1. Ba2AgSi [R3m]: MACE-MPA-0 (machine-learned potential) Hill-averaged shear modulus G_H 9.88 GPa, E_VRH 25.39 GPa, C11 51.02 GPa, C12 13.02 GPa, C13 10.23 GPa, C33 22.30 GPa
2. rhombohedral Ni5Fe3 [R3m]: EAM (force field) Hill-averaged shear modulus G_H 76.43 GPa, E_VRH 203.1 GPa, C11 288.5 GPa, C12 126.4 GPa, C13 123.7 GPa, C33 498.6 GPa
3. tetragonal Pt3NiCo8W4 [I4/mmm]: MACE-MPA-0 (machine-learned potential) Hill-averaged shear modulus G_H 144.4 GPa, E_VRH 366.3 GPa, maximum zone-centre phonon frequency ω_max of the modelled cell 260.4 1/cm, enthalpy of mixing ΔH_mix from the P4/mmm end members WCo2Pt and WCo2Ni 4.983 meV/atom, polycrystalline Poisson's ratio ν (Hill average) 0.268, longitudinal sound speed in the polycrystalline material 5.499 km s⁻¹
4. tetragonal Cd2Mg4YLa [P4/mmm]: SevenNet-0 (machine-learned potential) Hill-averaged shear modulus G_H 10.66 GPa, E_VRH 29.73 GPa, C11 65.62 GPa, C12 33.01 GPa, C13 43.58 GPa, C33 54.42 GPa
5. monoclinic Cu2Ca4SO5 [C2/m]: MACE-MPA-0 (machine-learned potential) Hill-averaged shear modulus G_H 44.83 GPa, E_VRH 113.8 GPa, maximum zone-centre phonon frequency ω_max of the modelled cell 504.3 1/cm, polycrystalline Poisson's ratio ν (Hill average) 0.269, longitudinal sound speed in the polycrystalline material 6.296 km s⁻¹, polycrystalline transverse sound velocity 3.539 km s⁻¹
6. MgZn3Cd2S2Se4 [Cm]: PET-OMAD-S (machine-learned potential) Hill-averaged shear modulus G_H 20.77 GPa, E_VRH 55.72 GPa, maximum zone-centre phonon frequency ω_max of the modelled cell 334.9 1/cm, enthalpy of mixing ΔH_mix from the Cm end members MgZn5S2Se4 and MgCd5S2Se4 8.556 meV/atom, polycrystalline Poisson's ratio ν (Hill average) 0.341, longitudinal sound speed in the polycrystalline material 4.223 km s⁻¹
7. monoclinic Ga3Y5Ge [Cm]: MACE-MPA-0 (machine-learned potential) Hill-averaged shear modulus G_H 38.73 GPa, E_VRH 95.81 GPa, maximum zone-centre phonon frequency ω_max of the modelled cell 178.6 1/cm, enthalpy of mixing ΔH_mix from the C2/m end members Y5Ga4 and Y5Ge4 -12.17 meV/atom, polycrystalline Poisson's ratio ν (Hill average) 0.237, longitudinal sound speed in the polycrystalline material 4.547 km s⁻¹
8. tetragonal AuCo8 [I4/mmm]: EAM (force field) Hill-averaged shear modulus G_H 54.39 GPa, E_VRH 147.8 GPa, C11 271.4 GPa, C12 95.86 GPa, C13 154.7 GPa, C33 209.3 GPa